First-principles data

compound  symmetry  theory  incompressibility [GPa]
SrGe₅(P₂Se₆)₃  Pc  r²SCAN+rVV10  22
Ca₃BSb  Pm3̄m  r²SCAN  40